First-principles data

DD-RSH-CAM gives a Zn interstitial defect (Zn_i) in hawleyite (cadmium monosulfide) (remark: a further charge may be stable; a lower state may be missing; this method missed its lab check) a maximum stable charge state of 2 e and a lowest stable defect charge state of 0.00 e.

optB88-vdW//rev-vdW-DF2 predicts that the CH2CHCHCH2O + O → CH2CHCCH2O + OH reaction with all species adsorbed on Ru(10-11) (remark: the same calculation in rev-vdW-DF2 missed its lab check) has an activation energy relative to the separately adsorbed reactants of 1.20 eV.

HSE06 on r2SCAN geometries predicts that an O atom (bonded to 2 In and 1 Ga; 3.03 Å from the defect) at an O vacancy holding two H (charge +2; as one H on metal and a hydroxyl; the missing O was bonded to 2 In, 1 Ga and 1 Zn; nearest metals Ga at 1.7 Å, Zn at 2.0 Å, In at 2.6 Å, In at 2.9 Å and Ga at 3.1 Å) in low-density amorphous InGaZnO4 (5.53 g/cm³) (remark: such values missed their lab check; a learned potential made the glass) has a NQCC C_Q for ¹⁷O of 3.49 MHz.

r2SCAN+rVV10 gives (Mg, Nb)-codoped w-GaN with Mg on 8.33% and Nb on 4.17% of cation sites (stress-free, Ga42Mg4Nb2N48 SQS supercell, one configuration) a volume per cation of 23.07 Å³, a lattice constant ratio (c/a) of 1.620 and a ū (cell-averaged internal parameter) of 0.3779.

r2SCAN-D4//ωB97X-D3(BJ) gives the gas-phase dissociative electron attachment e⁻ + SrMe → Sr + CH3⁻ (remark: not checked against measurements) a thermodynamic energy threshold E_thr at 0 K of 1.73 eV.

DFT-HSE06 gives an As DB (AsGaIn back-bonded) near Al2O3/In0.5Ga0.5As(001) with As termination (1.3 Å into the In0.5Ga0.5As from interface 1, the upper As-terminated (001) face of In0.5Ga0.5As against Al2O3, total charge 0, reaction: As-H + HF → As-F + H2) (remark: one path at one site in one model; an end point may not be fully relaxed; not checked against measurements) a final-state energy relative to the isolated neutral passivated site and gas-phase HF of 0.40 eV and a ΔE(∞), reactants and products each at infinite separation of 0.17 eV.

rev-vdW-DF2//r2SCAN+rVV10 gives the reaction N-H* + Ru(dmpd)2 → N-Ru(dmpd)* + Hdmpd (Ru(dmpd)2 = bis(2,4-dimethylpentadienyl)ruthenium) on AlN(0001) with 0.75 ML NH2 + 0.25 ML NH3 on the surface Al atoms (slab cell with a surface area of 1.00 nm²) (remark: not checked against measurements; the polar slab has an unscreened field) a reaction energy from the separated reactants to the adsorbed products of 1.51 eV, a reaction energy between isolated reactants and isolated products of 2.91 eV, an overall reaction energy, separated reactants to separated products (annealed surface) of 0.15 eV and a by-product desorption energy of 1.40 eV.

LAK predicts that cubic Zr3Au2Al (space group Fd-3m) (at the r2SCAN equilibrium geometry) has a ballistic conductance per unit area across the (001) plane of 0.249 ×10¹⁵ S/m², a ballistic conductance per unit area across the (110) plane of 0.246 ×10¹⁵ S/m² and a ballistic conductance per unit area across the (111) plane of 0.247 ×10¹⁵ S/m².

scalar-relativistic r2SCAN predicts that the isolated neutral Ba–Lu diatomic system (putative electronic ground state) has a ΔE from the lowest to the next-lowest electronic configuration found at R = 2.2 Å of 0.07 eV, a ΔE from the lowest to the next-lowest electronic configuration found at R = 2.4 Å of 0.24 eV, a ΔE from the lowest to the next-lowest electronic configuration found at R = 2.6 Å of 0.30 eV and a ΔE from the lowest to the next-lowest electronic configuration found at R = 2.8 Å of 0.37 eV.

harmonic transition-state theory on optB88-vdW//rev-vdW-DF2 predicts that the reaction Nb(CH3NCH2)(N(CH3)2)* → Nb(N(CH3)2)* + CH3NCH2* on Si-terminated NbSi2(10-12) (remark: the same calculation in rev-vdW-DF2 missed its lab check on barriers; the saddle has no imaginary mode on a rigid slab) has a log10 kf(200 °C) in s⁻¹ of 1.5, a log10 kf(300 °C) in s⁻¹ of 3.7, a log10 kf(400 °C) in s⁻¹ of 5.2 and a common logarithm of the rate constant of the back reaction in s⁻¹ per site, at 300 °C and unit coverages of 4.2.

PBEsol on rescaled r2SCAN geometries gives a suspended (100)-oriented film, 0.43 nm in thickness, of cubic Mo3Al (space group Pm-3n) (3-layer slab, Al/Mo-terminated on both sides, transport along the lower-conductivity in-plane <100> direction at 300 K) (remark: not checked against measurements; functionals differ widely on its moments) a width-normalized ballistic conductance of 5.26 G₀/nm, an area-normalized ballistic conductance of 0.948 ×10¹⁵ S/m², a ballistic conductance per unit area relative to bulk of 1.70 and a conductivity relative to bulk at the same constant relaxation time of 1.30.

DFT (LDA) gives rutile TiO2 with 2 Sc for Ti and 1 O vacancy in 8 formula units (lowest arrangement found, (001) film at -2% biaxial strain, space group Imm2, the ideal rutile cell's axes a ≤ b) (remark: not checked against measurements) a lattice parameter along the a axis of 4.506 Å, a unit-cell edge length b of 4.506 Å, a lattice parameter c of 3.069 Å, a volume per formula unit of 31.11 Å³ and a largest deviation of α, β or γ from 90° of 3.3 degrees.

PBE0-D3(BJ)//ωB97X-D3(BJ) predicts that the Pd⁺ + O2CH⁻ ion-pair channel in electron collisions with gas-phase Pd(O2CH) (remark: not checked against measurements) has a thermodynamic energy threshold E_thr at 0 K of 7.86 eV.

DFT (LDA) predicts that O-deficient orthorhombic Pca2_1 ZrO2 with uncompensated vacancies on 1.56% of the O sites ((111)-oriented layer strained 0% along both in-plane axes, Zr32O63 cell) (remark: not checked against measurements) has an average clamped static dielectric constant of 24.5, an out-of-plane static relative permittivity of the film, strain-clamped of 24.7, a direction-averaged optical permittivity of 5.78, a static relative permittivity εr along the long axis a at constant strain of 21.5, a low-frequency dielectric constant along [010], clamped cell of 26.7 and a static dielectric constant parallel to the polarization axis c at constant strain of 25.5.

r2SCAN + T-matrix and Boltzmann transport gives a substitutional Zn impurity at the Be site (Zn_Be) in wurtzite beryllium monoxide (q = -2, defect density 1×10²⁰ cm⁻³, without phonon-carrier scattering, orientational average) (remark: this method missed its lab check on dopants that give free carriers; the defect's scattering is probably a little low) a κL (300 K, boundary MFP 20 nm) of 34.5 W/m-K, a κL (300 K, boundary MFP 100 nm) of 60.0 W/m-K and a κL (300 K, boundary MFP 1000 nm) of 82.8 W/m-K.

B2GP-PLYP-D3(BJ)//ωB97X-D3(BJ) predicts that the DEA reaction of an isolated Ru(O2CH) molecule yielding Ru⁻ and neutral O2CH (remark: not checked against measurements; an atom's spin-orbit lowering may be too small) has a thermodynamic energy threshold E_thr at 0 K of 3.03 eV.

HSE06 ΔSCF predicts that a Hf atom (bonded to 2 H at 2.02 Å and 6 O at 2.10 to 2.40 Å; bonded to the added H; 1.4 Å into the monoclinic HfO2 from the interface) at an O vacancy with added 2 H (charge 0; 1.2 Å into the monoclinic HfO2 from the interface) in a stack of m-HfO2(001) on a-SiO2 (remark: atoms' shifts narrowly missed their lab check; one small model of the interface; the frozen core made Hf's shifts 21% too large in test molecules) has a change in the same atom's Hf 4f binding energy on introducing the defect of -0.20 eV.

r2SCAN+rVV10 predicts that one Hf atom on free-standing graphene with a divacancy whose 4 rim atoms are replaced by N (at the transition state for passing through) has a normal distance to the central plane of the 2D layer of 0.19 Å, a Hf Bader charge of 2.00 e, a shortest Hf-N distance of 2.00 Å, a shortest Hf-C distance of 2.49 Å and a sheet deformation energy of 1.46 eV.

B3LYP-D4/C-PCM with no outer waters gives [In(C3H4N2)(OH)(H2O)4]²⁺(aq) (octahedral, singlet, ligand bound by 1 ring N, protonated at ring N; ligand, in any protonation state: pyrazole) a largest harmonic wavenumber of 3803 cm⁻¹.

RPBE//r2SCAN+rVV10 gives the reaction CoBr* + Cl* → Co vacancy + CoClBr(g) at a top Co atom (originally bonded to 5 Cl) on CoCl2(10-14) surface (A = 1.49 nm² per surface cell) (remark: not checked against measurements) an etch product desorption energy of 0.80 eV.

DFT-PBEsol gives wurtzite-type AlN with lutetium substituted on 8.33% of the cation sites ((0001) film, biaxial strain ε = +3%, one Al44Lu4N48 quasirandom cell, no domain walls) (remark: the same calculation in r2SCAN+rVV10 missed its lab check) an effective thin-film piezoelectric coefficient d33,f (substrate-clamped, along the surface normal) of 11.26 pm/V.

r2SCAN+rVV10 gives a surface W atom (bonded to 10 W, and to C of the adsorbate; 0.1 Å above the adsorbate-free surface's top heavy atom; one of 2 alike) beside reacted CO2 (split into CO (on W) and O (on W)) on uncovered (110) face of tungsten (coverage = 0.88/nm2) (remark: other products may be lower) a smallest bonded W–W distance of 2.71 Å, a longest W-W bond distance of 3.19 Å and a d(W–C_ads) of 1.99 Å.

r2SCAN+rVV10 predicts that a shorted MIM capacitor with a wurtzite Al0.67Sc0.33N(0001) dielectric and Ta(111) electrodes (8 cation planes thick, ordered alloy with zigzag chains of the rarer cation, bcc Ta strained to fit the film, single domain) (remark: this method missed its lab check; the electrode is strained by up to 5.3%; an electrode reconstructed; an interface reacted; includes any change in the interface's bonding) has a switching-induced shift of the electron injection barrier (P away from minus toward the electrode) of 0.47 eV, a thick-film-scaled change in the interfacial barrier EC − EF on ferroelectric switching (P away from minus toward the electrode) of 0.49 eV and an effective screening length of the metal–ferroelectric interface of 0.020 Å.

scalar-relativistic ωB97M-V predicts that a system of two uncharged Sr atoms in free space (classical trajectories on the repulsive branch of the lowest potential curve found, at the stated c.m. energy) (remark: not checked against measurements) has a σMT(E = 100 eV) of 5.33 Å², a σMT(E = 300 eV) of 3.15 Å², a σMT(E = 1000 eV) of 1.60 Å² and a σMT(E = 3000 eV) of 0.832 Å².